DFT results

| Compound | Space group | Theory | Density of states within about 0.2 eV of the Fermi energy [states/eV per atom] | Polarization-averaged intraband plasma energy [eV] | Drude plasma frequency for light polarized in the basal plane [eV] | ωp ∥ c [eV] | Bulk resistivity × MFP, directional mean [10⁻¹⁶ Ω m²] | Basal-plane ρλ [10⁻¹⁶ Ω m²] |
|---|---|---|---|---|---|---|---|---|
| GaZnMg2Sr | I4mm | r2SCAN meta-GGA | 0.616 | 5.395 | 4.841 | 6.359 | 12.10 | 12.93 |